DFT results

Task: estimate the r2SCAN+rVV10 result for a free-standing (101) slab of tetragonal (P42/nmc) Hf₀.₅Zr₀.₅O₂ with 3 cation layers (hkl for a 3.6 × 3.6 × 5.2 Å cell, Hf/Zr planes alternating, 4 × (O → 2 F) per face per 45 Å²) (remark: not checked against measurements; it may have no barrier to the lower form; only metastable).
Answer: average bond distance in metal layer 1 counting from the face with the higher vacuum energy 2.084 Å, average bond distance in metal layer 2 counting from the face with the higher vacuum energy 2.174 Å and average bond distance in metal layer 3 counting from the face with the higher vacuum energy 2.078 Å